Simulation summary

With ωB97X-D3(BJ), we obtain for gaseous NiF⁺ (triplet, cation of: nickel monofluoride) a zero-point energy of 0.048 eV and a harmonic wavenumber of 766 cm-1. Calculations on gaseous PbS (name: lead monosulfide) with ωB97X-D3(BJ) yield a zero-point energy of 0.030 eV and a harmonic wavenumber of 487 cm-1. Calculations on gaseous SnMe2(OH)2 (name: dihydroxodimethyltin) with ωB97X-D3(BJ) yield a zero-point energy of 2.682 eV. With ωB97X-D3(BJ), we obtain for gaseous In(allyl)⁻ (doublet, anion of: (allyl)indium) a zero-point energy of 1.835 eV. Calculations on gaseous GeH3(OMe)⁺ (doublet, cation of: methoxygermane) with ωB97X-D3(BJ) yield a zero-point energy of 1.707 eV. With ωB97X-D3(BJ), we obtain for gaseous nPr⁻ (singlet, anion of: propyl radical) (remark: the ion is at best metastable) a zero-point energy of 2.370 eV. With ωB97X-D3(BJ), we obtain for gaseous SiF3(NH3)⁺ (singlet, cation of: amminetrifluorosilicon) a zero-point energy of 1.371 eV, a lowest harmonic wavenumber of 104 cm-1 and a highest harmonic wavenumber of 3486 cm-1. With ωB97X-D3(BJ), we obtain for gaseous SH(NMe2)⁺ (doublet, cation of: (dimethylamido)hydridosulfur) a zero-point energy of 2.513 eV. Calculations on gaseous Hf(SH)4⁺ (doublet, cation of: tetrakis(sulfanyl)hafnium) with ωB97X-D3(BJ) yield a zero-point energy of 0.972 eV. With ωB97X-D3(BJ), we obtain for gaseous SbOCl3⁻ (doublet, anion of: trichlorooxoantimony) a zero-point energy of 0.141 eV, a lowest harmonic wavenumber of 59 cm-1 and a highest harmonic wavenumber of 834 cm-1. With ωB97X-D3(BJ), we obtain for gaseous BiF2 (name: bismuth difluoride) a zero-point energy of 0.083 eV. Calculations on gaseous PH2F⁻ (doublet, anion of: fluorophosphine) with ωB97X-D3(BJ) (remark: the ion is at best metastable) yield a zero-point energy of 0.446 eV.